{"formula": "SnTa2SeS4 (100)", "sg": "P21/c", "xc": "r²SCAN+rVV10", "surface energy [J/m2]": 0.2}
{"formula": "BaW6O12", "sg": "R-3", "case": "(2-1-13) surface", "xc": "r2SCAN", "surface energy [J/m2]": 1.5}